{"formula": "Cd3 Li1 O4 Rb1", "sg": "Cm", "xc": "PBEsol", "volume per atom [Å3/atom]": 15.3}
{"formula": "N4 Ta2 Ti1 Zr1", "sg": "Pmm2", "case": "neutral V_N (next to 3 Ta, 1 Ti and 2 Zr), supercell size: 32 atoms, reference: pure elements", "xc": "HSE06", "remark": "doubtful: it includes the strain energy of another functional's geometry", "ΔE_f [eV]": 2.93}